When cubic ZrC (space group Fm-3m) (in tension along [100], other stresses relaxed) is calculated with GGA-PBEsol (remark: not checked against measurements; in r2SCAN an instability sets in before the peak), the engineering tensile strain at the peak stress is 20 %.
We ran r²SCAN on cubic GaSb (space group F-43m) (in tension along [211], other stresses relaxed) (remark: not checked against measurements) and found that its engineering tensile strain at the peak stress is 19.1 %.
We ran GGA-PBEsol on orthorhombic SnCu3 (space group Pmmn) (D0a structure, axes b < c < a, in tension along [100], other stresses relaxed) (remark: not checked against measurements) and found that its engineering tensile strain at the peak stress is 10 %.
When hexagonal InN (space group P63mc) (wurtzite structure, in tension along [0001], other stresses relaxed) is calculated with RPBE (remark: not checked against measurements), the engineering tensile strain at the peak stress is 14.2 %.
When tetragonal SnO2 (space group P42/mnm) (rutile-type structure, in tension along [100], other stresses relaxed) is calculated with RPBE (remark: not checked against measurements; in r2SCAN an instability sets in before the peak), the engineering tensile strain at the peak stress is 25 %.
We ran r²SCAN on rhombohedral GeTe (space group R3m) (polar rhombohedral structure, in tension along [2-1-10], other stresses relaxed) (remark: not checked against measurements; in r2SCAN an instability sets in before the peak) and found that its engineering tensile strain at the peak stress is 20 %.
When hexagonal BeO (space group P63mc) (wurtzite structure, in tension along [0001], other stresses relaxed) is calculated with GGA-PBEsol (remark: not checked against measurements), the engineering tensile strain at the peak stress is 10.9 %.
We ran RPBE on RuO2 (space group P42/mnm) (rutile-type structure, in tension along [110], other stresses relaxed) (remark: not checked against measurements; in r2SCAN an instability sets in before the peak; the crystal gives way abruptly) and found that its engineering tensile strain at the peak stress is 8.8 %.
When tetragonal Al3Ru2 (space group I4/mmm) (Os2Al3-type structure, in tension along [110], other stresses relaxed) is calculated with r²SCAN (remark: not checked against measurements; in r2SCAN an instability sets in before the peak), the engineering tensile strain at the peak stress is 25 %.
When Ni2Al3 (space group P-3m1) (D513 structure, in tension along [2-1-10], other stresses relaxed) is calculated with r²SCAN (remark: not checked against measurements; in r2SCAN an instability sets in before the peak), the engineering tensile strain at the peak stress is 22.5 %.
We ran r²SCAN on cubic AlN (space group F-43m) (in tension along [111], other stresses relaxed) (remark: not checked against measurements) and found that its engineering tensile strain at the peak stress is 15 %.
We ran GGA-PBEsol on Mo2C (space group Pbcn) (ζ-Fe2N-type structure, axes a < c < b, in tension along [100], other stresses relaxed) (remark: not checked against measurements) and found that its engineering tensile strain at the peak stress is 15 %.
We ran r²SCAN on cubic SiC (space group F-43m) (in tension along [211], other stresses relaxed) (remark: not checked against measurements) and found that its engineering tensile strain at the peak stress is 17.5 %.
When WC (space group P-6m2) (WC-type structure, in tension along [10-11], other stresses relaxed) is calculated with r²SCAN (remark: not checked against measurements), the engineering tensile strain at the peak stress is 12.5 %.
When hexagonal TiSi2 (space group P6222) (C40 structure, in tension along [2-1-10], other stresses relaxed) is calculated with r²SCAN (remark: not checked against measurements), the engineering tensile strain at the peak stress is 15 %.
When WS2 (space group P63/mmc) (2H polytype, in tension along [0001], other stresses relaxed) is calculated with rev-vdW-DF2 (remark: not checked against measurements), the engineering tensile strain at the peak stress is 9.4 %.
When cubic AlRh (space group Pm-3m) (in tension along [111], other stresses relaxed) is calculated with RPBE (remark: not checked against measurements; in r2SCAN an instability sets in before the peak), the engineering tensile strain at the peak stress is 25 %.